| formula | case | theory | remark | result |
|---|---|---|---|---|
| amorphous In2O3 network | reaction In-O + H2S → In-SH + H-O of one molecule with one In-O bond, at one 2.36 Å bond picked for a low transition state, with the attacked In bonded to 6 O, and the leaving O to 4 In at angles of 93°, 93° and 134° to the bond, before the molecule comes | r2SCAN+rVV10 | a learned potential made the glass | Bader effective charge of the In being attacked 1.94 e; net atomic charge of the leaving O from Bader analysis -1.28 e |
| amorphous InGaZnO4 network | reaction In-O + H2 → In-H + H-O of one molecule with one In-O bond, at one 2.09 Å bond picked for a low transition state, with the attacked In bonded to 5 O, and the leaving O to 1 Zn and 2 In at angles of 93° and 132° to the bond, with the molecule beside it, before it reacts | r2SCAN+rVV10 | a learned potential made the glass; other bonds change too | Bader effective charge of the In being attacked 1.93 e; net atomic charge of the leaving O from Bader analysis -1.24 e; Bader charge q of the attacking H from the incoming molecule 0.00 e; partial charge (Bader) on the transferred H 0.00 e |